Computed values

According to HSE06, C on O's site in a stack of amorphous HfO2 and amorphous SiO2 between TiN(001) electrodes with 1.7 more O per nm² (10.6 Å from the electrode's outer plane at interface 1 (with the amorphous HfO2) and 1.6 Å from the boundary between the oxides, in the amorphous HfO2, at a site bonded to 3 Hf, 8.6×10¹³ per cm²) (remark: one site in one model; includes a wider rearrangement of the stack; a lone defect's would differ; not checked against measurements) has a defect formation energy with EF fixed at the electrode's Fermi level and graphite and O2 molecules as reservoirs of 5.23 eV.

According to LAK, O_i in an m-HfO2(010) stack between TiN(001) electrodes with 7.5 O/nm² in excess (in monoclinic HfO2, 5.5 Å from the outermost electrode plane at interface 1, 9.4×10¹³ cm⁻²) (remark: one site in one model; includes a wider rearrangement of the stack; a lone defect's would differ; only one void was searched; not checked against measurements) has an E^f at EF of the metal electrode, vs. O2 molecules of -0.58 eV.

At the HSE06 level, H on O's site in a stack of amorphous Ta2O5 between TiN(001) electrodes with 5.2 more O per nm² (2.3 Å from the electrode's outer plane at interface 1, at a site bonded to 1 Ta + 1 Ti, 8.6×10¹³ per cm²) (remark: one site in one model; the defect moves or rebonds away from this site; includes a wider rearrangement of the stack; not checked against measurements) shows a formation energy at the Fermi energy of the electrode, using H2 and O2 molecules as chemical potential references of 3.74 eV.